First-principles data

indium aluminum oxide (InAl3O6) in Cm, #8 | PBEsol | E_f -2.7 eV/atom
Ta6CN2 in P-31m, #162, neutral antisite C on the N sublattice, 27-atom cell | PBEsol | near-Fermi-level density of states (DOS, window half-width ≈ 0.4 eV) 0.328 states/eV per atom
Ge2SiN4 in R3m | HSE06 | calculated width of the largest electronic gap close to EF 3.264 eV | calculated ε(lowest unoccupied) − ε(highest occupied) 3.264 eV
LiSbTe2 in P-3m1, #164 | PBEsol | cell volume per atom 27 Å³/atom